Compound; Space group; System; Theory; Remark; Result
Al; Fm-3m; Ta substitutional; PBEsol + defect scattering theory; -; dilute-limit defect resistivity per at.% 6.85 μΩ cm per at.%
Ru2Al3; I4/mmm; Mg on the Al site, Al 4e site; LAK + defect scattering theory; not checked against measurements; isotropic average of the dilute-limit defect resistivity per at.% 4.52 μΩ cm per at.%
Zr3Al; Pm-3m; interstitial Cl; r2SCAN + defect scattering theory; not checked against measurements; dilute-limit defect resistivity per at.% 35.1 μΩ cm per at.%
Ag; Fm-3m; Ti substitutional; RPBE + defect scattering theory; it's magnetic in only some functionals; dilute-limit defect resistivity per at.% 10.8 μΩ cm per at.%
Ni2Al3; P-3m1; Cu on the Al site, aluminum site, Wyckoff 1a; PBEsol + defect scattering theory; not checked against measurements; isotropic average of the dilute-limit defect resistivity per at.% 5.89 μΩ cm per at.%
NbSi2; P6222; Pt on Nb's site; r2SCAN + defect scattering theory; not checked against measurements; "isotropic average of the dilute-limit defect resistivity per at.% 80.5 μΩ cm per at.%; a-axis residual resistivity per atomic percent in the dilute limit 91.1 μΩ cm per at.%; dilute-limit defect resistivity per at.% for current along c 59.3 μΩ cm per at.%"
Rh; Fm-3m; Li substitutional; LAK + defect scattering theory; -; dilute-limit defect resistivity per at.% 3.12 μΩ cm per at.%
CoSi; P213; Pt on the Si site; PBEsol + defect scattering theory; "not checked against measurements; only the initial slope, as a whole at.% may add far less; may not be converged with the cell's size; it's magnetic in only some functionals"; dilute-limit defect resistivity per at.% 521 μΩ cm per at.%
ZrSi2; Cmcm; interstitial F; RPBE + defect scattering theory; "not checked against measurements; a host atom left its site as it relaxed"; isotropic average of the dilute-limit defect resistivity per at.% 28.8 μΩ cm per at.%
TiSi2; Fddd; interstitial Cl, a < b < c; RPBE + defect scattering theory; "not checked against measurements; a host atom left its site as it relaxed"; isotropic average of the dilute-limit defect resistivity per at.% 30.6 μΩ cm per at.%
Au; Fm-3m; Ni substitutional; r2SCAN + defect scattering theory; -; dilute-limit defect resistivity per at.% 0.364 μΩ cm per at.%
Al3Ni; Pnma; Ni vacancy; LAK + defect scattering theory; not checked against measurements; isotropic average of the dilute-limit defect resistivity per at.% 14.8 μΩ cm per at.%